{"formula": "NaLiFe2Te4", "sg": "I-42m", "xc": "r²SCAN+rVV10", "volumetric mass density [g/cm^3]": 4.41, "energy relative to the most stable decomposition products [meV atom⁻¹]": 130, "cohesive energy of the solid [eV per atom]": 3.20}
{"formula": "Mg5O4F2", "sg": "P-3m1, No. 164", "xc": "vdW-DF3-opt2", "volumetric mass density [g/cm^3]": 3.38, "energy relative to the most stable decomposition products [meV atom⁻¹]": 38}
{"formula": "Zn4La", "sg": "Cmcm, No. 63", "xc": "DFT (r2SCAN)", "volumetric mass density [g/cm^3]": 6.87, "energy relative to the most stable decomposition products [meV atom⁻¹]": -15, "cohesive energy of the solid [eV per atom]": 2.34, "N(EF) [per eV per atom]": 0.52}
{"formula": "orthorhombic CeBaO3", "sg": "Pnma, No. 62", "case": "treated as non-magnetic", "experiment": "CeBaO3 (perovskite type, Pnma): density 6.355 g/cm³ (X-ray cell volume)", "xc": "DFT (r2SCAN)", "volumetric mass density [g/cm^3]": 6.30, "cohesive energy of the solid [eV per atom]": 6.33}